Computed values

LuIr3B (Pm-3m)
functional: SCAN
magnetic moment: 0.00 μB/atom

Li2ZrWN4 (Pc)
functional: r²SCAN
shear modulus: 50 GPa
Young's modulus: 128 GPa

Zr4TeS11 (Pm)
functional: r²SCAN+rVV10
volume: 21.6 Å³/atom

Nb3V3Si2 (R32)
functional: r²SCAN
magnetic moment: 0.25 μB/atom

Lu3InO6 (111) (Ia-3)
functional: r²SCAN
ionization potential: 5.89 eV

Ba2Se7O16 (P1)
functional: r²SCAN
density: 3.93 g/cm³
energy above competing phases: 40 meV/atom
cohesive energy: 3.92 eV/atom

Mg2SnGeP4 (I-4)
functional: Boltzmann equation in r²SCAN
share of the lattice thermal conductivity that is tunnelling between modes at 300 K by the Boltzmann equation in r2SCAN: 0.57 %
ratio of the best direction's lattice thermal conductivity to the worst's at 300 K by the Boltzmann equation in r2SCAN: 1.09
lattice thermal conductivity in its worst direction at 300 K by the Boltzmann equation in r2SCAN: 17.74 W/(m K)
mean width of the phonons, as a share of their frequency, at 300 K by the Boltzmann equation in r2SCAN: 0.72 %
mean lattice thermal conductivity in r2SCAN at 300 K: 18.3 W/(m K)

Ge6W8Mo3As6Te5Se2S15 (P3)
functional: r²SCAN+rVV10
formation energy: -0.54 eV/atom

PbCu2O2 (C2/c), temperature: 300
functional: r²SCAN+U
lattice thermal conductivity in its best direction at 300 K by the Boltzmann equation in r2SCAN+U: 3.19 W/(m K)
mean lattice thermal conductivity with one isotope of each element at 300 K by the Boltzmann equation in r2SCAN+U: 2.69 W/(m K)
share of the heat-carrying phonons' scattering that is by four-phonon collisions at 300 K by the Boltzmann equation in r2SCAN+U: 24.0 %
free path beyond which half of the heat is carried at 300 K by the Boltzmann equation in r2SCAN+U: 22.0 nm
lattice thermal conductivity along a at 300 K by the Boltzmann equation in r2SCAN+U: 3.08 W/(m K)
lattice thermal conductivity along b at 300 K by the Boltzmann equation in r2SCAN+U: 2.35 W/(m K)

Al2Ge3O9 (Cm)
functional: HSE06
volume: 10.2 Å³/atom

Cu2Ta4O11 (C222_1)
functional: r²SCAN+U
calculated least direct gap: 2.28 eV

calcite-type aluminum orthoborate, temperature: 300
functional: r²SCAN
lattice thermal conductivity in its best direction at 300 K by the Boltzmann equation in r2SCAN: 45.19 W/(m K)
mean lattice thermal conductivity with one isotope of each element at 300 K by the Boltzmann equation in r2SCAN: 44.93 W/(m K)
share of the heat-carrying phonons' scattering that is by four-phonon collisions at 300 K by the Boltzmann equation in r2SCAN: 3.4 %
free path beyond which half of the heat is carried at 300 K by the Boltzmann equation in r2SCAN: 36.5 nm
lattice thermal conductivity along a at 300 K by the Boltzmann equation in r2SCAN: 45.19 W/(m K)
lattice thermal conductivity along b at 300 K by the Boltzmann equation in r2SCAN: 45.19 W/(m K)

Ga2Ge3O9 (Cm), temperature: 300
functional: HSE06
lattice thermal conductivity along c at 300 K by the Boltzmann equation in HSE06: 15.81 W/(m K)

MnBe6C2N2 (R-3m)
functional: r²SCAN
formation energy: -0.54 eV/atom

LiMg3Ti2B12 (P6mm), spin-orbit: if heavy
functional: linear response in r²SCAN
electron-phonon coupling λ: 0.54

Ti5Ge2Si (I4/mcm)
functional: r²SCAN
formation energy: -0.76 eV/atom

Ti5WO13 (C2)
functional: HSE06
static dielectric constant: 379.2

BaCo(SO4)2 (C2/m)
functional: HSE06, on the structure from r²SCAN+U, of the electrons alone, at long wavelengths
birefringence: 0.035
refractive index: 1.616

Li5HfTa6O12F3 (P-6c2)
functional: HSE06
calculated band gap: 1.71 eV

BiGaO3 (R3c)
functional: r²SCAN
formation energy: -1.65 eV/atom

Sn3W2O9 (210) (P2_13)
functional: r²SCAN
surface energy: 0.29 J/m2

BiNbO4 (P2/c)
functional: r²SCAN
formation energy: -2.29 eV/atom

Sr6Ni5O15 (R32), temperature: 300
functional: Boltzmann equation in the hybrid HSE06
mean width of the phonons, as a share of their frequency, at 300 K by the Boltzmann equation in HSE06: 4.02 %
share of the lattice thermal conductivity that is tunnelling between modes at 300 K by the Boltzmann equation in HSE06: 28.78 %

K8Al2O7 (Pa-3)
functional: r²SCAN
magnetic moment: 0.00 μB/atom

copper(II) hexafluorotitanate (P2/c)
functional: r²SCAN+U+rVV10
remark: without LO-TO splitting
highest zone-center phonon: 660 cm-1

MgAlIrS4 (Imma), temperature: 300
functional: Boltzmann equation in PET-MAD, on a structure that the potential relaxed and DFT didn't
share of the lattice thermal conductivity that is tunnelling between modes at 300 K by the Boltzmann equation in a learned potential: 1.45 %
share of the heat-carrying phonons' scattering that is by four-phonon collisions at 300 K by the Boltzmann equation in a learned potential: 3.3 %
free path beyond which half of the heat is carried at 300 K by the Boltzmann equation in a learned potential: 112.6 nm
lattice thermal conductivity along a at 300 K by the Boltzmann equation in a learned potential: 19.53 W/(m K)
lattice thermal conductivity along b at 300 K by the Boltzmann equation in a learned potential: 12.48 W/(m K)
lattice thermal conductivity along c at 300 K by the Boltzmann equation in a learned potential: 12.77 W/(m K)

Ca6CuSn2N (Fm-3m)
functional: r²SCAN
magnetic moment: 0.00 μB/atom

BaSrPH (11-1) (P2_1/c)
functional: r²SCAN+rVV10
surface energy: 0.60 J/m2

Mg3Cd3In (11-20) (R3)
functional: r²SCAN
surface energy: 0.61 J/m2

Te8S (C2)
functional: r²SCAN
density: 5.50 g/cm³
energy above competing phases: 11 meV/atom
cohesive energy: 2.33 eV/atom

Hf2Te3 (R-3)
functional: r²SCAN+rVV10, from the Fermi surface
mean plasma frequency: 2.70 eV

ScNiAs (F-43m)
functional: Meep, on r²SCAN with the gap of HSE06
wire-grid extinction ratio at 365 nm: 39.2 dB
wire-grid transmittance at 365 nm: 62 %